Na2CoO3 (space group C2/m) was studied in DFT (r2SCAN), where its ρ equals 4.24 g/cm³, its energy relative to competing phases equals 5 meV/atom and its E_coh equals 4.03 eV atom⁻¹. Within DFT (PBE), sodium bismuth sulfide (NaBiS₂) (space group I4₁/amd, tetragonal) is found to have a ρ of 5.13 g/cm³, an energy relative to competing phases of 26 meV/atom and an E_coh of 3.17 eV atom⁻¹. Within DFT (r2SCAN), Ra₂RuH₆ (space group Fm3̄m, cubic) is found to have a ρ of 6.60 g/cm³, an energy relative to competing phases of -236 meV/atom and an E_coh of 3.17 eV atom⁻¹. Within DFT (r2SCAN), LaCoNiB2 (space group I-4m2) is found to have a ρ of 7.00 g/cm³, an energy relative to competing phases of 37 meV/atom, an E_coh of 5.57 eV atom⁻¹ and a total density of states (TDOS) at EF of 0.37 per eV per atom. LaBS₃ (space group Pna2₁, orthorhombic) was studied in DFT (r2SCAN), where its ρ equals 3.84 g/cm³, its energy relative to competing phases equals -52 meV/atom and its E_coh equals 5.35 eV atom⁻¹. Cr₃SbS₆ (space group R3, rhombohedral) was studied in DFT (r2SCAN), where its ρ equals 4.12 g/cm³, its energy relative to competing phases equals 98 meV/atom, its E_coh equals 3.84 eV atom⁻¹ and its total density of states (TDOS) at EF equals 0.08 per eV per atom. Within DFT (r2SCAN), LiEuAlF6 (space group P-31c) is found to have a ρ of 4.33 g/cm³, an energy relative to competing phases of -1 meV/atom and an E_coh of 5.21 eV atom⁻¹. Within DFT (r2SCAN), KIr4ZnP4 (space group I-4m2) is found to have a ρ of 8.89 g/cm³, an energy relative to competing phases of 138 meV/atom, an E_coh of 4.96 eV atom⁻¹ and a total density of states (TDOS) at EF of 0.34 per eV per atom. Within DFT (PBEsol), SrNi₂GeP (space group P4/nmm, tetragonal) is found to have a ρ of 6.31 g/cm³ and a total density of states (TDOS) at EF of 0.67 per eV per atom. Li₃Mg₃As₂P (space group P3m1, trigonal) was studied in DFT (r2SCAN), where its ρ equals 2.67 g/cm³, its energy relative to competing phases equals 3 meV/atom and its E_coh equals 3.00 eV atom⁻¹. Co2TiSi (space group Fm-3m) was studied in DFT (r2SCAN), where its ρ equals 6.90 g/cm³, its energy relative to competing phases equals -98 meV/atom, its E_coh equals 5.39 eV atom⁻¹ and its total density of states (TDOS) at EF equals 0.20 per eV per atom. BaPdSe₂S₄ (space group P4₂/m, tetragonal) was studied in r²SCAN+rVV10, where its ρ equals 4.34 g/cm³, its energy relative to competing phases equals 43 meV/atom and its E_coh equals 3.79 eV atom⁻¹. Within r²SCAN+rVV10, anticotunnite sodium sulphide is found to have a ρ of 2.07 g/cm³, an energy relative to competing phases of 29 meV/atom and an E_coh of 3.02 eV atom⁻¹. In experiments on Na2S (Fm-3m), the cohesive energy is 204.7 kcal/mol (experimental atomization energy per formula unit). In experiments on Na2S (cubic, Fm-3m), the density is 1.856 g/cm³ (287 K). strontium perrhenate (SrRe₂O₈) (space group I4/m, tetragonal) was studied in DFT (PBE), where its ρ equals 3.92 g/cm³ and its E_coh equals 5.94 eV atom⁻¹. As measured, SrRe2O8 (phase not stated) has a density of 4.95 g/cm³. Within r²SCAN+rVV10, SnTaS₃ (space group Pnma, orthorhombic) is found to have a ρ of 6.09 g/cm³, an energy relative to competing phases of 61 meV/atom, an E_coh of 5.08 eV atom⁻¹ and a total density of states (TDOS) at EF of 0.37 per eV per atom. caesium niobate (CsNbO₃) (space group C2/m, monoclinic) was studied in DFT (r2SCAN), where its ρ equals 5.11 g/cm³, its energy relative to competing phases equals 29 meV/atom and its E_coh equals 5.83 eV atom⁻¹. Within DFT (PBE), FeRuSb (space group F4̄3m, cubic) is found to have a ρ of 8.43 g/cm³, an energy relative to competing phases of 201 meV/atom, an E_coh of 4.70 eV atom⁻¹ and a total density of states (TDOS) at EF of 0.34 per eV per atom. La5Y4Mg11 (space group P4/mmm) (no spin) was studied in DFT (r2SCAN), where its ρ equals 3.82 g/cm³, its E_coh equals 2.84 eV atom⁻¹ and its total density of states (TDOS) at EF equals 0.71 per eV per atom. NbGaSi (space group C2/c, monoclinic) was studied in DFT (r2SCAN), where its ρ equals 6.82 g/cm³, its E_coh equals 5.04 eV atom⁻¹ and its total density of states (TDOS) at EF equals 0.30 per eV per atom. NaNi₂O₄ (space group C2/m, monoclinic) (ISPIN = 1) was studied in DFT (r2SCAN), where its ρ equals 4.50 g/cm³, its E_coh equals 4.31 eV atom⁻¹ and its total density of states (TDOS) at EF equals 0.902 per eV per atom. Within DFT (PBE), Fe3CoPt (space group Pnma) is found to have a ρ of 11.05 g/cm³, an energy relative to competing phases of 74 meV/atom, an E_coh of 5.11 eV atom⁻¹ and a total density of states (TDOS) at EF of 0.92 per eV per atom. Within DFT (r2SCAN), YZnPb (space group P63/mmc) is found to have a ρ of 8.30 g/cm³, an energy relative to competing phases of -24 meV/atom, an E_coh of 3.35 eV atom⁻¹ and a total density of states (TDOS) at EF of 0.12 per eV per atom. Ti₄InC₃ (space group P6₃/mmc, hexagonal) was studied in DFT (r2SCAN), where its ρ equals 5.65 g/cm³, its energy relative to competing phases equals 1 meV/atom, its E_coh equals 6.41 eV atom⁻¹ and its total density of states (TDOS) at EF equals 0.26 per eV per atom. Within DFT (PBE), CaAu₃ (space group Pm3̄m, cubic) is found to have a ρ of 12.89 g/cm³, an energy relative to competing phases of 92 meV/atom, an E_coh of 3.26 eV atom⁻¹ and a total density of states (TDOS) at EF of 0.42 per eV per atom. LiBaFeSe₃ (space group C2/m, monoclinic) was studied in r²SCAN+rVV10, where its ρ equals 4.82 g/cm³ and its E_coh equals 4.12 eV atom⁻¹. iron diarsenide (FeAs₂) (space group Pnnm, orthorhombic) was studied in DFT (r2SCAN), where its ρ equals 7.59 g/cm³, its energy relative to competing phases equals -43 meV/atom and its E_coh equals 3.60 eV atom⁻¹. When it is measured, the density is 7.476 g/cm³ (loellingite, 299 K, X-ray cell volume). Within DFT (r2SCAN), GdHfSn (space group Pnma, orthorhombic) is found to have a ρ of 9.61 g/cm³, an energy relative to competing phases of 84 meV/atom, an E_coh of 5.07 eV atom⁻¹ and a total density of states (TDOS) at EF of 0.69 per eV per atom. Within DFT (r2SCAN), KAuTe (space group Pmma, orthorhombic) is found to have a ρ of 5.52 g/cm³, an energy relative to competing phases of 11 meV/atom and an E_coh of 2.94 eV atom⁻¹. Within DFT (r2SCAN), UTeO6 (space group R-3) is found to have a ρ of 6.60 g/cm³, an energy relative to competing phases of -21 meV/atom and an E_coh of 5.19 eV atom⁻¹. Within r²SCAN+U+rVV10, ZnFeOCl₃ (space group P2₁, monoclinic) is found to have a ρ of 2.92 g/cm³ and an energy relative to competing phases of 119 meV/atom. Within DFT (r2SCAN), Ba₄ZrRu₃O₁₂ (space group R3̄m, rhombohedral) is found to have a ρ of 6.72 g/cm³, an energy relative to competing phases of -7 meV/atom and an E_coh of 5.78 eV atom⁻¹. Within DFT (r2SCAN), sodium manganese dioxide (NaMnO₂) (space group P2₁/c, monoclinic) is found to have a ρ of 4.33 g/cm³, an energy relative to competing phases of 40 meV/atom and an E_coh of 4.53 eV atom⁻¹. Experiment gives NaMnO2 (β, Pmmn) a density of 4.2 g/cm³.